First-principles data

Q: What does HSE06 give for Ca₂PtBi₃ (R32)?
A: The density of states within about 0.4 eV of the Fermi level is 0.359 states/eV per atom and the highest zone-centre vibration of the computed cell is 187.6 cm⁻¹.

Task: estimate the LDA result for YZr₃Al₈ (R3m).
Answer: density of states within about 0.4 eV of the Fermi level 0.408 states/eV per atom

Q: What does r²SCAN+SOC give for 1T-PdSe2 (P-3m1)?
A: The density of states within about 0.4 eV of the Fermi level is 0.364 states/eV per atom.

Q: What does PBEsol give for LaY3C8 (Immm)?
A: The density of states within about 0.4 eV of the Fermi level is 0.283 states/eV per atom, the shear modulus (Hill average) is 37.84 GPa, the Young's modulus (Hill average) is 102.5 GPa, the highest zone-centre vibration of the computed cell is 1668 cm⁻¹, the energy of mixing from YC2 and LaC2 in the I4/mmm structure is 28.46 meV/atom and the Poisson's ratio (Hill average) is 0.354.

Q: What does BEEF-vdW give for W₈Al₃C (P422)?
A: The density of states within about 0.4 eV of the Fermi level is 0.640 states/eV per atom.

Task: estimate the rMGGAC result for SrNbO₂ (C2/m) (with the lattice vectors of SrVO₂).
Answer: density of states within about 0.4 eV of the Fermi level 0.493 states/eV per atom

Q: What does HSE06 give for Li₂ScMnSe₄ (P2/m)?
A: The density of states within about 0.4 eV of the Fermi level is 0.177 states/eV per atom, the spin polarisation near the Fermi level is 92.02 % and the largest spin moment on one atom is 4.285 μB.

Task: estimate the vdW-DF result for SrPtZnSi2 (F222).
Answer: density of states within about 0.4 eV of the Fermi level 0.361 states/eV per atom

Task: estimate the LDA result for MgAl (Cmmm) (with the lattice vectors of MgZn).
Answer: density of states within about 0.4 eV of the Fermi level 0.371 states/eV per atom, Drude plasma energy (mean over directions) 8.792 eV and resistivity times mean free path, ρλ (mean over directions) 7.909 10⁻¹⁶ Ω m²

Task: estimate the PBEsol result for MnFeAgAl₃ (I4/mmm).
Answer: density of states within about 0.4 eV of the Fermi level 0.715 states/eV per atom, spin polarisation near the Fermi level -57.21 % and largest spin moment on one atom 1.873 μB

Q: What does r2SCAN give for Ti₆WMoC₄ (R3m)?
A: The density of states within about 0.4 eV of the Fermi level is 0.715 states/eV per atom.

Task: estimate the SOGGA result for TaNb2Au6In3 (Cmmm).
Answer: density of states within about 0.4 eV of the Fermi level 0.432 states/eV per atom

Q: What does MS-B86bl give for NiAs-type PtPb?
A: The density of states within about 0.4 eV of the Fermi level is 0.458 states/eV per atom.

Q: What does r²SCAN+rVV10 give for TaNbB₄ (Pmma) (superlattice, 2/2 stacking)?
A: The density of states within about 0.4 eV of the Fermi level is 0.307 states/eV per atom.

Task: estimate the HSE06 result for Ba₃Pd₃Zn₃GaSi₂ (Cm).
Answer: density of states within about 0.4 eV of the Fermi level 0.408 states/eV per atom

Task: estimate the r2SCAN result for Ca2La4PdPt5 (I4/mmm).
Answer: density of states within about 0.4 eV of the Fermi level 0.502 states/eV per atom, highest zone-centre vibration of the computed cell 209.2 cm⁻¹ and energy of mixing from CaLa2Pd3 and CaLa2Pt3 in the P4/mmm structure -4.032 meV/atom

Task: estimate the SCAN result for Ta₂Nb₃WC₆ (P3m1).
Answer: density of states within about 0.4 eV of the Fermi level 0.363 states/eV per atom

Task: estimate the r²SCAN-L result for CoIrGe2 (Pmn21).
Answer: density of states within about 0.4 eV of the Fermi level 0.714 states/eV per atom and energy of mixing from CoGe and IrGe in the Pnma structure 11.42 meV/atom

Task: estimate the rMS-RPBEl result for CaZn₂Bi₂ (C2/m).
Answer: density of states within about 0.4 eV of the Fermi level 0.088 states/eV per atom

Q: What does LDA give for Pb₄Cu₂SeTe₅ (P3m1)?
A: The density of states within about 0.4 eV of the Fermi level is 0.429 states/eV per atom.

Task: estimate the r²SCAN+SOC result for Si₁₁C (P3m1).
Answer: density of states within about 0.4 eV of the Fermi level 0.059 states/eV per atom

Q: What does PBEsol give for Sc₅AlSb₆ (R3)?
A: The density of states within about 0.4 eV of the Fermi level is 0.314 states/eV per atom.

Q: What does HSE06 give for NbNi2Si3 (Cm)?
A: The density of states within about 0.4 eV of the Fermi level is 0.296 states/eV per atom.

Task: estimate the WC result for LuScN₂ (P3m1).
Answer: density of states within about 0.4 eV of the Fermi level 0.049 states/eV per atom